With r2SCAN, we obtain for Al<sub>4</sub>Ga<sub>5</sub>Ag<sub>2</sub> (space group C2/m, No. 12) a width of hyperbolic range of 0.00 eV and a mean interband ε2 from 800 to 2500 nm of 103. With HSE06, we obtain for K<sub>3</sub>As<sub>2</sub>Br<sub>6</sub>Cl<sub>3</sub> (space group P-3m1, No. 164) a calculated band gap of 2.60 eV. Calculations on Ta12WO33 (space group C2) with r2SCAN yield an electron density of states mass of 0.87 m_e, an effective density of conduction states at 300 K of 2e+19 per cm³, a distance to the next conduction band of 0.11 eV, a hole mass of 12 m_e, a hole density of states mass of 8.2 m_e and an effective density of valence states at 300 K of 5.9e+20 per cm³. Calculations on Ga<sub>3</sub>InPt<sub>4</sub>Ca<sub>2</sub> (space group P-4m2, No. 115) with r2SCAN (remark: metallic, and in good metals electrons carry most of the heat) yield a bulk over shear modulus of 3.82, a longitudinal sound speed of 3.88 km/s, a transverse sound speed of 1.71 km/s, a mean sound speed of 1.93 km/s, a Debye temperature of 214 K and a minimum lattice thermal conductivity of 0.56 W/(m K).